DFT results

The (001) surface plane of Ti$_5$Mo [P$\bar{1}$, No. 2] (19.8 Å film) was studied in LDA (remark: doubtful: it includes the strain energy of another functional's geometry), where its surface energy γ equals 1.98 J/m^2.
An Al-for-Si substitution (Al$_{Si}$) in Hf$_4$SiN$_2$ [Cmcm, No. 63] (1 in 4) was studied in PBEsol, where its N(E) within ~0.4 eV of E$_F$ equals 0.387 states/eV per atom.
Within HSE12s, a Cd-for-Ga substitution (Cd$_{Ga}$) (2-fold site) in SrNi$_2$Ga$_9$ [P6/mmm, No. 191] (1 in 18) is found to have a N(E) within ~0.4 eV of E$_F$ of 0.283 states/eV per atom.
Ni substituting for B (4-fold site) in MgB4 [Pnma] (1 in 32) was studied in r2SCAN+rVV10, where its calculated HOMO-LUMO gap equals 0.000 eV.
Within r2SCAN, the (110) surface plane of CoPt$_2$ [I4/mmm, No. 139] (7.6 Å film) is found to have a net magnetization of 0.93 μB/atom.
Within r2SCAN, ordered Sr$_{0.5}$Ca$_{0.5}$Ag [P4/mmm, No. 123] is found to have a lattice constant a of 3.806 angstrom and a unit-cell parameter c of 7.544 angstrom.
Within PBEsol, a neutral Pd-on-Ag antisite (Pd$_{Ag}$) in PtPdAgAl [P4mm, No. 99] (32-atom cell, from the pure elements) is found to have a defect formation enthalpy ΔH$_f$ of 0.06 eV.
Within DD-RSH-CAM, a N-for-P substitution (N$_{P}$) (site 2 of 5) in Ga$_5$AlP$_5$Sb [Pmm2, No. 25] (1 in 20) is found to have a calculated widest band gap in the vicinity of the Fermi level of 0.992 eV and a calculated HOMO-LUMO gap of 0.992 eV.
MgSiO3 [Imm2] was studied in HSE06, where its calculated widest band gap in the vicinity of the Fermi level equals 6.631 eV and its calculated HOMO-LUMO gap equals 6.631 eV. As measured, MgSiO3 (enstatite, Pbca) has a band gap of 8.8 eV (300 K, normal-incidence specular reflectance).
The (11-20) surface of InGa3P3Sb [P3m1] (4.0 Å film) was studied in HSE06, where its calculated band-gap energy equals 2.39 eV.
Within PBEsol, a film with its surfaces parallel to the (010) planes of BaSr$_2$Ga$_2$Si$_2$ (about 12 Å thick (on the ordered crystal's own axes)) is found to have a N(E) within ~0.2 eV of E$_F$ of 0.589 states/eV per atom.
Within PBEsol, the (10$\bar{1}$1) surface plane of Ca$_4$Au$_2$Ge [R$\bar{3}$m, No. 166] (8.6 Å film) is found to have a surface energy γ of 0.75 J/m^2.
Within HSE06, Mg$_2$ScSn$_3$ [Cmmm, No. 65] is found to have a calculated band-gap energy of 0.00 eV.
Within r2SCAN+SOC, Si substituting for Al in WAl12 [Im-3] (1 in 24) (remark: doubtful) is found to have a substitution energy of 0.25 eV.
Ti$_4$Bi$_3$Sb [R3, No. 146] was studied in HSE12s, where its mean atomic volume equals 20.6 A^3/atom.
Within r2SCAN, Pd9Sn2Bi [P4/mmm] is found to have a formation enthalpy of -0.42 eV/atom.
Within HISS, a Cl-for-I substitution (Cl$_{I}$) (site 1 of 2) in Na$_2$SrSnI$_6$ [R3, No. 146] (1 in 18) is found to have a calculated widest band gap in the vicinity of the Fermi level of 3.946 eV and a calculated HOMO-LUMO gap of 3.946 eV.
Within PBEsol, Ag$_2$HgSnS$_2$Te$_2$ [Fmm2, No. 42] is found to have a calculated band-gap energy of 0.00 eV.
Within r2SCAN, a Ge-for-Si substitution (Ge$_{Si}$) in Ni$_6$BSi$_2$ [P31m, No. 157] (1 in 6) is found to have a substitution energy of 0.86 eV.
Within PBEsol, Sc4ZrCu5 [P4/mmm] is found to have a lowest optical-branch frequency at the BZ center (negative for an imaginary mode) of 58.68 cm⁻¹.
Ba$_4$PoI$_4$ [C2/m, No. 12] was studied in r2SCAN, where its lattice constant a equals 16.17 angstrom, its unit cell dimension b equals 5.005 angstrom and its unit-cell parameter c equals 12.18 angstrom.
A Sn-for-Si substitution (Sn$_{Si}$) in Ag$_2$CdSiS$_4$ [Pmn2$_1$, No. 31] (1 in 4) was studied in HSE06, where its lattice constant a equals 7.794 angstrom, its unit cell dimension b equals 7.121 angstrom, its unit-cell parameter c equals 6.653 angstrom, its mean dopant-site bond length (CN = 4) equals 2.396 angstrom and its relative variation of the volume per atom equals 2.509 %.
Within HSE06, the (0001) surface plane of MgCu$_2$Zn$_4$ [R$\bar{3}$m, No. 166] (6.2 Å film) is found to have a work function of 4.13 eV.
Within HISS, the (010) surface plane of ordered In$_{0.5}$Ga$_{0.5}$Sb [Pmc2$_1$, No. 26] (7.7 Å film) is found to have an electron affinity χ of 3.86 eV.
Within LDA+U, the (110) surface plane of cobalt(II) pyrophosphate (Co$_2$P$_2$O$_7$) [C2/m, No. 12] (15.0 Å film) is found to have a net magnetization of 0.55 μB/atom.
Within HSEsol+SOC, the (010) surface of BaSI [C2/m] (12.7 Å film) is found to have an electron affinity χ of 2.57 eV.
Within SevenNet-l3i5 (machine-learned potential), S substituting for N (site 5 of 6) in Hf3Zr2TaN6 [P3m1] (1 in 24) is found to have a substitution energy of 1.67 eV.
Within HSE06, a Cr-for-vanadium substitution (Cr$_{V}$) in ZrVN$_2$ [I4$_1$/amd, No. 141] (1 in 8) (remark: not the ground state) is found to have a N(E) within ~0.4 eV of E$_F$ of 0.216 states/eV per atom, a DOS spin polarization near E$_F$ of 7.44 %, a M$_{tot}$ per cell of 17.45 Bohr magnetons and a maximum spin magnetic moment on a single atom of 2.577 Bohr magnetons.
The (11$\bar{2}$0) surface plane of SrAuAs [P$\bar{6}$m2, No. 187] (4.4 Å film) was studied in r2SCAN, where its surface energy γ equals 0.82 J/m^2.
The (10$\bar{1}$0) surface plane of MgCu$_5$ [R32, No. 155] (3.9 Å film) was studied in PBEsol, where its work function equals 4.01 eV.
A neutral Mg-on-La antisite (Mg$_{La}$) in MgLa$_2$Zn$_3$Al$_4$ [P$\bar{4}$m2, No. 115] (30-atom cell, from the pure elements) was studied in PBEsol, where its defect formation enthalpy ΔH$_f$ equals 2.72 eV.
Within LDA, Cs$_2$AlH$_3$F$_2$ [Amm2, No. 38] is found to have a mean atomic volume of 18.2 A^3/atom.